When LaSnBi (space group Cmcm) is calculated with Ziman's formula (on r2SCAN's electron-phonon coupling, with PBEsol's spin-orbit correction), the relative increase in electron-phonon resistivity with temperature at 300 K in r²SCAN (spin-orbit correction included, if any) is 0.343 % per K.